Crystal, Space group, System, Theory, Remark, Result, measured
SrOsF₆, #148, -, DFT (PBEsol), -, magnetization M 0.25 Bohr magnetons per atom, -
spinel zinc gallate, -, -, DFT (PBEsol), -, conduction-band effective mass 0.24 mₑ, -
Ti₂AuAg, #51, -, MACE-MPA-0 (machine-learned potential), -, cell volume per atom 17.0 A^3/atom, -
SrY₂H₈, #123, -, r2SCAN meta-GGA, -, C44 24.24 GPa; Poisson's ratio (Voigt–Reuss–Hill average) 0.226; longitudinal sound velocity vl (polycrystalline) 5.406 km s⁻¹; transverse sound velocity vt of the polycrystalline aggregate 3.216 km s⁻¹; elastic Debye temperature θD 432.3 K, -
Fe₃Co₂Al₃, #160, at 9 GPa, DFT (PBEsol), -, cell volume per atom 10.7 A^3/atom, -
CrPt₅, #123, -, WC, doubtful: it includes the strain energy of another functional's geometry, heat of formation -0.09 eV atom⁻¹, -
ordered Ta₀.₅Nb₀.₅C, #164, -, PET-MAD-S 1.6 (machine-learned potential), -, softest optical mode frequency at q = 0 (negative if unstable) 122.9 cm^-1, -
AuCu₈, #139, -, SevenNet-l3i5 (machine-learned potential), -, heat of formation -0.01 eV atom⁻¹, -
Sc₅Ag₄Cd, #123, using the Sc₅Ag₄In cell parameters, DFT (PBEsol), -, calculated energy gap 0.00 eV, -
Mg6MnAs2, P-62m, "+1.5% uniaxial strain along [0001], other dimensions held", HSE06 hybrid DFT, -, magnetization M 0.47 Bohr magnetons per atom, -
tetragonal diplatinum silicide, -, under uniaxial strain of +1% in the [110] direction, r2SCAN meta-GGA, -, cell length a 3.962 Å; unit-cell parameter c 5.932 Å; mass per unit volume 14.92 g/cc; avg. NN distance rNN 2.474 Å; shortest Si–X distance (X in the first shell) 2.474 Å; longest Si–X distance (X = first-shell neighbor) 2.474 Å, "unstrained Pt2Si (tetragonal, I4/mmm): a = 3.93, c = 5.91 Å; unstrained Pt2Si (α, ZrH2 type, I4/mmm): density 15.196 g/cm³ (at 34 at.% Si, X-ray density)"
ordered Hf₀.₅Zr₀.₅IrCoTl, #115, -, r2SCAN meta-GGA, -, softest optical mode frequency at q = 0 (negative if unstable) 54.43 cm^-1, -